DFT results

formula & symmetry & system & method & remark & result \\
\hline
Sc$_5$Ge$_3$ & P6$_3$/mcm & Ru dopant on a Ge site, site fraction 1/12 & LDA & - & electronic DOS in a window of about ±0.4 eV centered on the Fermi energy 0.724 states/eV per atom \\
AuGaTe$_2$ & I$\bar{4}$2d & neutral vacancy on the Au sublattice, 32-atom supercell, elemental reference states & HSE06 & doubtful: it includes the strain energy of another functional's geometry & ΔE$_f$ 0.44 eV \\
TaMnPt2 & I4/mmm & (100) surface, 5.8 Å film & PET-OMat-S (machine-learned potential) & - & surface energy per unit area 2.22 J m-2 \\
Cd7S3SeTe3 & Cm & I substituting for Te (site 1 of 3), 1 in 9 & r2SCAN & - & theoretical energy gap between occupied and unoccupied states 0.000 eV \\
YMnPdSi$_2$ & I$\bar{4}$m2 & - & PET-OMat-S (machine-learned potential) & - & softest optical mode frequency at q = 0 (negative if unstable) 132.4 cm-1 \\
YAgIn & P$\bar{6}$2m & - & PET-OMat-S (machine-learned potential) & - & C$_{44}$ 46.56 GPa; max. Γ phonon freq. (computed cell) 149.8 cm-1; Hill-averaged Poisson ratio 0.293; longitudinal wave velocity of the polycrystalline aggregate 3.917 km s⁻¹; v$_t$ (polycrystal) 2.119 km s⁻¹; Θ$_D$ (elastic) 245.4 K \\
arsenic(III) selenide & C2/m & B dopant on an As site (6-fold site), site fraction 1/12 & TM & doubtful: it includes the strain energy of another functional's geometry & energy of substitution 0.95 eV \\
Au$_2$Pd$_3$Sn$_2$ & C2/m & (001) slab, film thickness 6.5 Å & HSE06 & - & electronic DOS in a window of about ±0.2 eV centered on the Fermi energy 0.327 states/eV per atom \\
La6BiSe5 & C2/m & Cl substituting for Se (site 1 of 3), 1 in 15 & HSE06 & - & electronic DOS in a window of about ±0.4 eV centered on the Fermi energy 0.461 states/eV per atom \\
dirubidium tetrachlorochromate & I4/mmm & - & HSE12s & - & net magnetic moment μ 0.57 μ_B/atom \\
SnGeS$_2$Se$_2$ & P2$_1$/m & freestanding sheet, 3L & r²SCAN+rVV10 & doubtful & m$_e$* 0.31 m₀ \\
ScRu$_2$CoGa$_4$ & R$\bar{3}$m & - & PBEsol & - & softest optical mode frequency at q = 0 (negative if unstable) 92.42 cm-1 \\
AgIr$_2$Cu$_{21}$ & P2/m & - & HSE06 & - & electronic DOS in a window of about ±0.4 eV centered on the Fermi energy 0.319 states/eV per atom; formation energy referenced to the Pmmm phases of AgCu$_7$ and IrCu$_7$ 10.72 meV per atom \\
SrCuInSeS$_2$ & Cmc2$_1$ & - & PET-OMat-S (machine-learned potential) & - & mean atomic volume 22.1 Å^3/atom \\
IrSiTe & P2$_1$/c & - & WC & - & theoretical minimum direct band gap 1.216 eV \\
AgTaN$_2$ & I$\bar{4}$2d & - & vdW-DF3-opt1 & - & mean atomic volume 14.6 Å^3/atom \\
ZrNbW$_4$ & F$\bar{4}$3m & Fe dopant on a W site, site fraction 1/16 & LDA & - & electronic DOS in a window of about ±0.4 eV centered on the Fermi energy 0.768 states/eV per atom \\
Rh$_2$CuNiAl$_2$ & Fmm2 & - & r2SCAN & - & volumetric mass density 6.907 g/cc; mean distance to the closest neighbouring atom 2.454 Å; average distance d$_{avg}$ from Cu to the 10 nearest atoms 2.750 Å; average distance d$_{avg}$ from Ni to the 10 nearest atoms 2.740 Å \\
Ta$_2$AlO$_6$ & P4$_2$/mnm & (100) slab, film thickness 9.3 Å & HSE06 & - & electron affinity χ 3.64 eV \\
Au2BrI & - & S substituting for I in a sheet, 1 in 9 & r2SCAN & - & net spin magnetization integrated over the cell 1 Bohr magnetons; maximum atom-resolved spin moment 0.470 Bohr magnetons \\
ordered Hf$_2$Ge$_{0.5}$Si$_{0.5}$ & I422 & neutral Ge on the Si site, periodic cell with 24 atoms & PBEsol & - & electronic DOS in a window of about ±0.4 eV centered on the Fermi energy 0.454 states/eV per atom \\
Ag5In & R32 & - & OFR2 & doubtful: it includes the strain energy of another functional's geometry & formation energy -0.04 eV per atom \\
Y$_8$InSe$_4$ & I4/m & - & r2SCAN & - & unit-cell edge length a 13.40 Å; c 3.981 Å; volumetric mass density 5.301 g/cc; mean distance to the closest neighbouring atom 2.862 Å; shortest nearest-neighbor distance 2.811 Å \\
Si$_2$Te & - & freestanding sheet & r2SCAN & - & unit-cell edge length a 3.830 Å; b 3.989 Å; separation of the outermost nuclei along the surface normal 7.252 Å \\
In$_8$Te$_3$Se$_3$S$_2$ & Pm & neutral In on the Te site (site 2 of 3), 32-atom supercell, elemental reference states & r2SCAN & doubtful: it includes the strain energy of another functional's geometry & ΔE$_f$ 2.42 eV \\
La$_3$Rh$_2$ & R$\bar{3}$ & - & WC & - & electronic DOS in a window of about ±0.4 eV centered on the Fermi energy 0.837 states/eV per atom \\
delafossite CuAlO2 & R-3m & - & PBEsol & - & theoretical energy gap 1.94 eV \\
BeGaAlTe$_4$ & I$\bar{4}$ & neutral Ga on the Al site, 35-atom supercell, elemental reference states & r²SCAN-L & doubtful: it includes the strain energy of another functional's geometry & ΔE$_f$ 0.38 eV \\
ScInCrWO8 & P3m1 & - & N12 & - & optical transition energy (median) 5.837 eV \\
Ba$_2$TiMnSe$_6$ & P$\bar{3}$m1 & - & LAK & - & net magnetic moment μ 0.30 μ_B/atom \\
SrPSe$_3$ & P2$_1$/c & Bi dopant on a Se site (site 2 of 3), site fraction 1/24 & r²SCAN+D3(BJ)-ATM & - & energy of substitution 2.40 eV \\
Ca$_2$Y$_4$Au$_4$ZnAgIn$_6$ & Imm2 & - & N12 & - & mean atomic volume 22.4 Å^3/atom \\